Simulation summary

crystal, space group, case, method, remark, result
BiNa2Cs, #166, "neutral vacant Na site (Va_Na), 32-atom cell", GGA-PBEsol, "doubtful: the moment doesn't fit the electron count, so bands are partly filled on this k-mesh", net spin moment of the cell 0.559 μB; largest spin moment on one atom 0.104 μB
Cs2Tl3Br5, C2/m, "Se substituting for Br (next to 2 Tl), 1 in 15", GGA-PBEsol, -, net spin moment of the cell 1 μB; largest spin moment on one atom 0.344 μB
Al5In2P5As2, #160, "neutral vacant As site (Va_As) (site 2 of 2), 42-atom cell", GGA-PBEsol, doubtful: it relaxed to a cell whose proportions differ from the given one's by over 8%, net spin moment of the cell 0.752 μB; largest spin moment on one atom 0.059 μB
Be2BO3F, R-3c, "Sn substituting for B, 1 in 6", r2SCAN+D3(BJ), -, net spin moment of the cell 1 μB; largest spin moment on one atom 0.133 μB
Zn8S7Se, P-4m2, "In substituting for Zn (site 3 of 4), 6.25% In", GGA-PBEsol, "doubtful: the moment doesn't fit the electron count, so bands are partly filled on this k-mesh", net spin moment of the cell 0.748 μB; largest spin moment on one atom 0.168 μB
B6P3AsSb2, #8, "Se atom occupying a Sb lattice site (Se_Sb) (site 2 of 2), 1 in 12", LDA, doubtful, net spin moment of the cell 0.108 μB; largest spin moment on one atom 0.054 μB
reidite (zirconium(IV) silicate), #88, "Ir atom occupying a Zr lattice site (Ir_Zr), 1 in 8", r²SCAN, -, net spin moment of the cell 1 μB; largest spin moment on one atom 0.557 μB
HfCr2CaO6, #146, "Mn atom occupying a Cr lattice site (Mn_Cr) (site 1 of 2), 1 in 8", r2SCAN+rVV10, -, net spin moment of the cell 1 μB; largest spin moment on one atom 3.370 μB
GaPO2S2, #1, "Sb atom occupying a S lattice site (Sb_S) (site 1 of 2), 1 in 12", PBEsol+SOC, -, "net spin moment of the cell 0.992 μB; largest spin moment on one atom 0.310 μB; largest orbital moment on one atom, in size 0.007 μB"
Sn4ZrS10, -, "Cl atom occupying a S lattice site (Cl_S) (site 2 of 5) in a sheet, 1 in 20", optB86b-vdW, doubtful, net spin moment of the cell 0.332 μB; largest spin moment on one atom 0.039 μB
ZrHf2S4Se2, -, "neutral vacant Hf site (Va_Hf) (site 2 of 2) in a sheet, 36-atom cell", GGA-PBEsol, "doubtful: the moment doesn't fit the electron count, so bands are partly filled on this k-mesh", net spin moment of the cell 0.926 μB; largest spin moment on one atom 0.153 μB
Zr2Hf2S7Se, #156, "P atom occupying a S lattice site (P_S) (site 1 of 7), 1 in 28", LDA, doubtful, net spin moment of the cell 0.004 μB; largest spin moment on one atom 0.001 μB
FeSi2, Cmce, "S substituting for Si (site 2 of 2), 1 in 16", vdW-DF2, "doubtful: the moment doesn't fit the electron count, so bands are partly filled on this k-mesh", net spin moment of the cell 1.863 μB; largest spin moment on one atom 0.438 μB
Ga8Se3S5, #1, "neutral vacant Ga site (Va_Ga) (site 1 of 8), 32-atom cell", r2SCAN+D3(BJ)-ATM, doubtful, net spin moment of the cell 1 μB
CrBiS3, #2, "Sn atom occupying a Bi lattice site (Sn_Bi), 1 in 6", B3PW91, -, net spin moment of the cell 17 μB; largest spin moment on one atom 3.069 μB
Ga5Al2As6Sb, R3m, "neutral Ga vacancy (site 4 of 5), 42-atom cell", r²SCAN, doubtful, net spin moment of the cell 1 μB